Q: What does B3LYP-D4/C-PCM give for the second transition structure for HO$_{2}$⁻ oxidation of the Si-Ge bond in water, Si(GeH$_{3}$)(OH)$_{2}$-GeH$_{3}$ cluster representing SiGe (1 further explicit water, etchant at 1 mol/L, multistep oxidation; at this point: Ge-O forms, Si-Ge breaks, O-O breaks and H transfer)?
A: The Si-Ge distance (bond to the leaving group) is 2.505 Å and the magnitude of the imaginary frequency is 385 cm-1.

Q: What does HSE06 on r2SCAN geometries give for an O atom (bonded to 4 In; 2.97 Å from the defect) at an O vacancy holding one H (charge -1; as H on metal; the missing O was bonded to 2 In and 1 Ga; nearest metals Ga at 1.6 Å, In at 1.9 Å, In at 2.4 Å, In at 3.1 Å and Ga at 3.1 Å) in amorphous In-Ga-O with In:Ga = 2:1 (remark: such values missed their lab check; a learned potential made the glass; metals trap two of the electrons, and in HSE06 such forms are almost never as stable as charge +1)?
A: The quadrupole coupling C_Q of ¹⁷O is 2.57 MHz.

Q: What does HSE06-D3(BJ)//r2SCAN+rVV10 give for the etch step *SbH2 + *SbH → *Sb + SbH3(g) (SbH3 forming from SbH2 and a neighbouring SbH; once the site has reacted with 3 HCl) on clean GaSb(110) (1.58 nm² cell) (remark: not checked against measurements; other bonds change too; the initial surface may have a lower form)?
A: The reaction energy (to the separated products) is 2.22 eV, the reaction energy (to the separated products, at the best site found) is 1.29 eV and the reaction energy (to the adsorbed products, before desorption) is 1.22 eV.

Q: What does PW6B95-D3(BJ)//ωB97X-D3(BJ) give for the reactant complex of the gas-phase abstraction Ta((CH3)3CN)(N(CH3)2)3 + CH3 → Ta(CH3C(CH2)(CH3)N)(N(CH3)2)3 + CH4 (doublet) (remark: not checked against measurements)?
A: The enthalpy at 298 K relative to the separated reactants is -6.3 kJ/mol.

Task: estimate the DFT-r2SCAN result for P$_{i}$ in 2H-aluminum nitride (charge +5) (remark: its structure depends on the supercell's size).
Answer: distance from P to Al (the nearest Al) 2.45 Å and stretching force constant between P and Al (the nearest Al) 9.0 eV/Å²

Task: estimate the PBE0-D3(BJ)//ωB97X-D3(BJ) result for gaseous Si(OMe)3(dmae) (name: (2-dimethylaminoethoxy)trimethoxysilane) (remark: not checked against measurements).
Answer: vertical ionization energy 7.93 eV and adiabatic ionization energy 7.08 eV

Q: What does HSE06 on r2SCAN geometries give for hexagonal SiC (4H, P6₃mc) with 3.0×10²¹ Pb atoms/cm³ occupying 6.25% of the Si positions (periodic array of neutral dopants, site beside 4 C (hexagonal), at the undoped r2SCAN lattice, site symmetry 3m, no spin-orbit coupling) (remark: not checked against measurements; another form is close in energy, and other methods may prefer it)?
A: The shift on doping of the lowest level into which the conduction band edge splits is -0.148 eV, the spectral weight of the lowest level into which the conduction band edge splits is 21 %, the shift on doping of the second-lowest level into which the conduction band edge splits is 0.073 eV, the spectral weight of the second-lowest level into which the conduction band edge splits is 31 %, the shift on doping of the third-lowest level into which the conduction band edge splits is 0.377 eV and the spectral weight of the third-lowest level into which the conduction band edge splits is 29 %.

Q: What does DFT-HSE06 give for Ga on As's site next to S on As's site in zinc-blende GaAs (F-43m) (charge 0, spin 1/2, about C1 symmetry, nucleus: As with 4 Ga at 2.45 to 2.51 Å, 3.95 Å from the atom with the most spin) (remark: sensitive to the k-mesh; the isotropic part lacks core polarization; in a test radical the isotropic part was over 25% off the all-electron value)?
A: The principal ⁷⁵As hyperfine value (smallest in size) is 40.7 MHz, the principal ⁷⁵As hyperfine value (middle in size) is 42.6 MHz and the principal ⁷⁵As hyperfine value (largest in size) is 108 MHz.

Q: What does DFT-r2SCAN give for an O atom (bonded to 2 In, 1 Ga and 1 Zn; 3.32 Å from the defect) at interstitial H (charge -1; as a hydroxyl; nearest metals In at 2.3 Å, Ga at 2.5 Å, Ga at 2.6 Å, Ga at 2.7 Å and Zn at 3.0 Å) in amorphous oxide with a metal composition of In:Ga:Zn = 2:3:1 (remark: such values missed their lab check; a learned potential made the glass; metals trap two of the electrons, and in HSE06 such forms are almost never as stable as charge +1; includes a lasting rearrangement of the glass)?
A: The quadrupole coupling C_Q of ¹⁷O is 3.65 MHz and the field-gradient asymmetry η is 0.44.

Q: What does DFT-PBEsol give for an individual platinum atom adsorbed on the (111) surface of iridium under an equibiaxial compressive strain of 1.5% (remark: the same calculation in r2SCAN+rVV10 missed its lab check on metal adatoms)?
A: The adsorption energy from the free atom (negative if bound) is -5.358 eV.

Q: What does RPBE on r2SCAN geometries give for Li migration by the interstitial mechanism in Zr (P63/mmc) (remark: the same calculation in r2SCAN missed its lab check)?
A: The energy of the highest saddle above the substitutional guest is 1.83 eV.

Task: estimate the DFT-HSE06 result for the B$_{C}$–H$_{i}$ pair in beta-silicon carbide (3C polytype, charge +1, spin 1/2, about C2v symmetry, nucleus: H with 1 B at 1.18 Å and 2 Si at 1.72 Å, part of the defect, 1.18 Å from the atom with the most spin) (remark: probably depends on the cell's size).
Answer: isotropic ¹H hyperfine coupling a -10.5 MHz, axial ¹H hyperfine coupling b (A∥ = a + 2b) -4.75 MHz, net spin on the atom (in its Voronoi cell) 0.011 electrons, net s spin on the atom (in its PAW sphere) -0.003 electrons and net p spin on the atom (in its PAW sphere) 0.001 electrons